Computed values

Calculations on α-TiPt with BLYP (remark: without LO-TO splitting) yield a highest Γ-point phonon frequency of 220 cm-1.

Calculations on Cu2CdPbSTe3 [#8] with PBEsol (remark: without LO-TO splitting) yield a highest Γ-point phonon frequency of 287 cm-1.